rhombohedral Ni-Zn-Ga compound Ni3Zn3Ga in R-3m, #166, substitutional Hg on the Ga site (Hg_{Ga}), 1 out of 4 by GGA-PBEsol → ΔE_sub 1.0 eV
hexagonal Ti-Ga compound TiGa6 in P63/mmc, #194, substitutional Nb on the Ti site (Nb_{Ti}), 1 out of 6 by LDA (remark: doubtful: it includes the strain energy of another functional's geometry) → ΔE_sub 0.6 eV
cubic strontium indium oxide (SrIn2O4) in Fd-3m, #227, substitutional H on the O site (H_{O}), 1 out of 16 by HSE06 (remark: doubtful: it includes the strain energy of another functional's geometry) → ΔE_sub 4.8 eV
Cd6HgSe3Te4 in Imm2, S substituting for Te (site 1 of 4), 1 in 8 by vdW-DF2 (remark: doubtful: it includes the strain energy of another functional's geometry) → ΔE_sub -0.5 eV